compound & space group & case & functional & ΔE vs. the undeformed cell [meV atom⁻¹] & average in-plane stress (σxx + σyy)/2 (tensile > 0) [GPa] \\
\hline
FeCoNi2 intermetallic & I4/mmm, tetragonal & -1.2% isotropic strain within the (001) plane & EAM (force field) & 1.403 & -1.829 \\